Simulation summary

According to r2SCAN, substitutional P on the Sc site at the Σ5 (310)[001] symmetric tilt grain boundary in L1₂-ordered Al3Sc (substituting for Sc 2.9 Å from the boundary plane, one solute atom per 1.06 nm²) (remark: not checked against measurements; the solute relaxes over 1 Å off that site) has an E_seg vs. substitutional solute in bulk Al3Sc (E_seg < 0: segregation favored) of -1.13 eV.